Computed values

Rb₂SiSb₂ (space group Ibam, No. 72), +1% biaxial strain in the (010) plane by HSE -> calculated band-gap energy 1.2 eV